First-principles data

When Hf substituting for vanadium (site 1 of 3) in MoV₅ (P3̄m1) (1 in 30) is calculated with HSE06, the energy of substitution is 1.19 eV.

When a neutral Co-site vacancy in GaCo₂Ge₂ (P3̄m1) (30-atom cell, from the pure elements) is calculated with mBEEF (remark: doubtful: it includes the strain energy of another functional's geometry), the E_form is 0.85 eV.

When a neutral F vacancy (site 3 of 3) in AgHgF6 (P-1) (32-atom cell) is calculated with HSE06, the DOS within ~0.4 eV of E_F is 0.136 states/eV per atom.

We ran r2SCAN on Al₂Cu₂PtIrTi₂ (P4̄m2) and found that its DOS within ~0.4 eV of E_F is 0.501 states/eV per atom.

We ran HSE03 on Cu substituting for Ni (site 1 of 3) in Zr8Ni3Au (C222) (1 in 9) and found that its DOS within ~0.4 eV of E_F is 0.936 states/eV per atom.

When Cu₁₂Pt₃Ni (Im3̄m) is calculated with LDA (remark: doubtful: it includes the strain energy of another functional's geometry), the heat of formation is -0.06 eV atom⁻¹.

When wurtzite zinc sulfide (P6₃mc) is calculated with HSE06, the theoretical largest spacing between adjacent energy levels near the Fermi level is 3.455 eV and the theoretical HOMO-LUMO gap is 3.455 eV. Measurements on it find a band gap of 3.91 eV (2H, 2 K, gap at Gamma).

When a two-dimensional crystal of MgPSe₃ (R3̄) (1 layer) is calculated with PET-OMat-S+D3(BJ) (machine-learned potential), the cleaving energy is 0.31 J m-2.

When the (110) surface of In6P2As3Sb (P2/m) (10.3 Å film) is calculated with rMS-RPBEl, the theoretical band gap is 0.00 eV.

We ran BLYP on the (100) facet of Rh₅Ti (Cmmm) (3.8 Å film) (remark: doubtful: it includes the strain energy of another functional's geometry) and found that its specific surface energy is 1.80 J m-2.

When a neutral Sn vacancy (site 4 of 4) in Sn4Ge11Si (P3m1) (48-atom cell) is calculated with rSCAN (remark: doubtful: a label or description may not fit the structure that was computed), the DOS within ~0.4 eV of E_F is 0.142 states/eV per atom.

We ran r2SCAN on the (110) surface of Sr2MgSn (Fm-3m) (14.2 Å film) and found that its specific surface energy is 0.54 J m-2.

We ran r2SCAN+D4 on the (010) surface of K2Li3Br5 (C2/m) (8.4 Å film) and found that its EA is 1.49 eV.

When the (110) facet of NiIrSi (F4̄3m) (7.7 Å film) is calculated with r2SCAN+rVV10, the specific surface energy is 2.53 J m-2.

We ran HISS on Ni4Zn3Ge (I4/mmm) and found that its theoretical band gap is 0.00 eV.

When the (112̄0) facet of Ga₅NP₃As (R3m) (7.5 Å film) is calculated with PBEsol, the theoretical minimum direct energy gap is 1.164 eV.

When the (001) facet of AuCsTe₂Se (C2/c) (11.4 Å film) is calculated with HSE06, the theoretical band gap is 1.67 eV.

When PtSeTe (C2/m) is calculated with PBEsol, the DOS within ~0.4 eV of E_F is 0.362 states/eV per atom.

We ran r2SCAN on Zn substituting for Li in FeLiCl₄ (I4̄) (1 in 5) and found that its net magnetic moment of the simulation cell (spin only) is 24 μB and its largest local spin magnetic moment μ_spin is 3.905 μB.

We ran HSE12s on the (11-20) surface of TiNb3C2P2 (P3m1) (6.5 Å film) and found that its DOS within ~0.2 eV of E_F is 0.444 states/eV per atom.

When a sheet of Ga6Te4SeS (Cm) (1 layer) is calculated with HSE06+D3(BJ), the theoretical band gap is 2.34 eV.

We ran r2SCAN+D3(BJ)-ATM on the (001) facet of silica (P2₁/c) (4.1 Å film) and found that its specific surface energy is 0.69 J m-2. Measurements on SiO2 (amorphous) find a mean surface energy of 0.259 J/m² (296 K, heat of solution).

We ran PBEsol on Cd₃Zn₃Hg₄S₆Te₄ (Cm) and found that its atomic volume is 26.6 Å³ per atom.

We ran r2SCAN on Ga substituting for B (site 1 of 3) in BaYB12 (P4/mmm) (1 in 24) and found that its length of lattice vector a is 4.201 Å, its lattice constant c is 8.635 Å, its average distance from the dopant site to its 5 nearest neighbors is 2.043 Å and its volume change per atom is 4.899 %.